HSE06 predicts that the complex formed by a substitutional aluminum impurity at the lanthanum site and an oxygen-site vacancy in A-type La2O3 (charge -1, spin 1/2, on the O site with 4 La at a mean 2.39 Å, about Cs symmetry, nucleus: La with 7 O at 2.37 to 2.81 Å, 3.91 Å from the atom with the most spin) (remark: hardly checked against measurements for such a metal; the orbital term is left out, and may be large; the isotropic part lacks core polarization) has a ¹³⁹La isotropic hyperfine coupling constant of -7.77 MHz and an axial component T of the ¹³⁹La A-tensor (A∥ = a_iso + 2T) of 2.53 MHz.
PBEsol on HSE06 geometries predicts that the complex formed by a substitutional lanthanum impurity at the zirconium site and a hydrogen interstitial in m-ZrO2 (charge -1, spin 1/2, about C1 symmetry, nucleus: La with 7 O at 2.26 to 2.46 Å, part of the defect, 3.61 Å from the atom with the most spin) (remark: hardly checked against measurements for such a metal; this charge is never the stable one; the isotropic part lacks core polarization) has a ¹³⁹La isotropic hyperfine coupling constant of -2.35 MHz and an axial component T of the ¹³⁹La A-tensor (A∥ = a_iso + 2T) of 0.56 MHz.
HSE06 predicts that La on Hf's site next to W on Hf's site in monoclinic HfO2 (P21/c) (charge +2, spin 1/2, about C1 symmetry, nucleus: La with 7 O at 2.30 to 2.42 Å, part of the defect, 4.38 Å from the atom with the most spin) (remark: the isotropic part lacks core polarization) has a ¹³⁹La isotropic hyperfine coupling constant of 113 MHz and an axial component T of the ¹³⁹La A-tensor (A∥ = a_iso + 2T) of 35.7 MHz.
DD-PBE0 on HSE06 geometries gives the complex formed by a substitutional lanthanum impurity at the hafnium site and a substitutional lanthanum impurity at the zirconium site in Hf1 O4 Zr1 (Pc) (polar orthorhombic phase, Hf and Zr in alternate (001) planes, charge -1, spin 1/2, about C1 symmetry, nucleus: La with 8 O at 2.21 to 3.02 Å, part of the defect, 4.71 Å from the atom with the most spin) (remark: this charge is never the stable one; the defect's images may have set the spin's place; the isotropic part lacks core polarization) a ¹³⁹La isotropic hyperfine coupling constant of 28.5 MHz and an axial component T of the ¹³⁹La A-tensor (A∥ = a_iso + 2T) of 15.5 MHz.
r2SCAN on HSE06 geometries predicts that the complex formed by a substitutional aluminum impurity at the silicon site and a substitutional lanthanum impurity at the hafnium site in zircon-type HfSiO4 (charge -1, spin 1/2, about C1 symmetry, nucleus: La with 8 O at 2.30 to 2.48 Å, part of the defect, 4.8 Å from the atom with the most spin) (remark: the isotropic part lacks core polarization) has a ¹³⁹La isotropic hyperfine coupling constant of 40.6 MHz and an axial component T of the ¹³⁹La A-tensor (A∥ = a_iso + 2T) of 17.7 MHz.